{"formula": "trigonal Cd3Be3S2Se4", "sg": "No. 156", "xc": "B3LYP", "calculated direct band gap [eV]": 2.348}
{"formula": "trigonal Mg5HgSe4Te2", "sg": "No. 156", "xc": "HSE", "calculated direct band gap [eV]": 1.387, "harmonic mean of the directional hole effective masses [mₑ]": 0.448}
{"formula": "cubic silver tantalate", "xc": "r²SCAN", "calculated direct band gap [eV]": 2.667}
{"formula": "rhombohedral Li4SrSb2", "sg": "No. 166", "xc": "HSE", "calculated direct band gap [eV]": 2.049}